Calculated properties

La-substituted wurtzite Al<sub>0.75</sub>Sc<sub>0.25</sub>N (16.7% cation-site substitution), (0001) film at +2% biaxial strain, one quasi-random Al28Sc12La8N48 cell; DFT (LDA) (remark: the same calculation in r2SCAN+rVV10 missed its lab check); squared thickness-mode coupling factor k_t² 24.8 %
diamond cubic Si (Fd-3m), Y<sub>Si</sub> center; DD-RSH-CAM (remark: not converged with the cell's size; a charge may not be stable; this method missed its lab check on levels); zero-phonon line (ZPL) for electron capture at q = 0 0.56 eV; E<sub>rel</sub> (e⁻ capture at q = 0) 0.24 eV; average phonon energy ⟨ħω⟩ for electron trapping at a defect of charge 0 24 meV; lower limit of the Huang-Rhys parameter for electron capture at q = 0 10.0; classical nonradiative multiphonon (NMP) barrier for electron capture in charge state 0 0.11 eV; PL band maximum ħω_max for radiative capture of a CBM electron in charge state 0 0.32 eV
gaseous Sn(OMe)2, name: dimethoxotin; ωB97X-D3(BJ); length of the shortest bond between central Sn and ligand O 1.958 Å; center-to-ligand d<sub>max</sub>(Sn–O) 1.982 Å; angle subtended at Sn by two O atoms 95 °
amorphous InGaZnO4 (cooled at 3 K/ps), O atom (neighbours Zn at 2.03 Å (which has 4 O), In at 2.12 Å (6 O), In at 2.26 Å (6 O), In at 2.42 Å (5 O); 3.22 Å from the defect) at interstitial H (charge -1; as H on metal; nearest metals In at 1.8 Å, Zn at 1.9 Å, Zn at 2.1 Å, Zn at 2.3 Å and In at 3.2 Å); LAK ΔSCF on r2SCAN geometries (remark: not checked against measurements; a learned potential made the glass; usually not the lowest form at this charge; includes a lasting rearrangement of the glass; without the cell's charged background, about 0.2 eV higher per unit of positive charge); O 1s XPS binding energy shift vs. the mean over O atoms in the defect-free film -0.19 eV